Compound & Symmetry & System & Functional & Unit-cell edge length a [Å] & c-axis lattice parameter [Å] & Average bond length at the dopant site (5 nearest neighbors) [Å] & per-atom volume change ΔV/V_0 [%] \\
\hline
CaGaN & P4/nmm & Hf substituting for Ca, 1 in 8 & DFT-PBE & 3.561 & 7.424 & 2.248 & -3.313 \\